First-principles data

formula & space group & system & functional & result \\
\hline
Ca5YZn6 & Cmmm & - & r²SCAN & energy below which phonons contribute half of the electrical resistivity at 77 K 8.8 meV \\
BaTiGe2O7 & C2 & at 300 K & r²SCAN & a-axis lattice thermal conductivity of a single 100 nm grain 2.9 W/mK; b-axis lattice thermal conductivity of a single 100 nm grain 2.0 W/mK; phonon thermal conductivity in the c direction inside one 100 nm grain 3.3 W/mK \\